Computed values

Task: estimate the LDA result for a sheet of HfS8Sn2Ta (both in-plane lattice constants changed by +1.5%).
Answer: workfunction 6.1 eV